## rhombohedral MoB2
MACE-MPA-0 (machine-learned potential) results
ΔE_f: -0.45 eV/atom
experimental value: MoB2 (hexagonal, P6/mmm): formation enthalpy -96.2 kJ/mol (298 K)